Within r²SCAN, a Ga atom (bonded to 4 O; 2.79 Å from the defect) at an O vacancy holding two H (charge +2; as one H on metal and a hydroxyl; the missing O was bonded to 3 Ga; nearest metals Ga at 1.9 Å, Ga at 2.0 Å, Ga at 2.1 Å, Zn at 3.0 Å and Ga at 3.1 Å) in a-Ga-Zn-O (cation ratio Ga:Zn = 5:1) (remark: not checked against measurements; a learned potential made the glass; without the cell's charged background, about 0.2 eV higher per unit of positive charge; with the core hole its sign may differ) is found to have a Ga 1s BE shift (initial state only) vs. mean Ga BE of the defect-free film of 0.20 eV and an initial-state Ga 1s core-level binding energy shift relative to the same atom in the defect-free structure of 0.15 eV.
A Ga atom (bonded to 4 O; 3.61 Å from the defect) at an O vacancy with one H 3.5 Å away (charge -1; as H on metal; the missing O was bonded to 3 In and 1 Ga; the metals nearest to the vacant site are In at 1.6 Å, In at 1.8 Å, In at 2.2 Å, Zn at 3.5 Å and Ga at 3.6 Å) in amorphous InGaZnO4 was studied in r²SCAN (remark: not checked against measurements; a learned potential made the glass; metals trap two of the electrons, and in HSE06 such forms are almost never as stable as charge +1; without the cell's charged background, about 0.2 eV higher per unit of positive charge; with the core hole its sign may differ), where its Ga 1s BE shift (initial state only) vs. mean Ga BE of the defect-free film equals -0.01 eV and its initial-state Ga 1s core-level binding energy shift relative to the same atom in the defect-free structure equals 0.09 eV.